Calculated properties

Within PET-OMat-S (machine-learned potential), SRO (Imma) (at 5 GPa) is found to have a relative enthalpy ΔH vs. the Cmcm polymorph of -31.53 meV per atom.